Calculated properties

Formula, Case, Functional, Remark, Core-level Y 3d5/2 binding-energy shift (relative to the substrate's own line) [eV]
adsorbate-free Y2O3(111) in the bixbyite structure, "surface Y atom (bonded to 5 O, and to Cl of the adsorbate; 1.1 Å below the adsorbate-free surface's top heavy atom) beside reacted MoO2Cl2 (split into ClMoO2 (on O and Y) and Cl (on Y)), surface concentration Γ = 0.52 nm⁻²", HSE06 ΔSCF on r2SCAN+rVV10 geometries, "its lab check passed, but had no case like this; other products may be lower; less sure for a transition metal in a compound", 0.78